Calculated properties

crystal  case  theory  Al 2p3/2 relative binding energy (substrate line set to zero) [eV]  Al 2p3/2 initial-state shift vs. the substrate line [eV]  final-state relaxation term in BE(Al 2p3/2) − BE(substrate Al 2p3/2) [eV]
clean α-Al$_{2}$O$_{3}$(0001) surface  surface Al atom (bonded to 3 O, and to C of the adsorbate; 0.3 Å above the adsorbate-free surface's top heavy atom) beside intact adsorbed benzene, coverage 0.73 per nm²  r2SCAN ΔSCF on r2SCAN+rVV10 geometries  -0.14  -0.32  0.18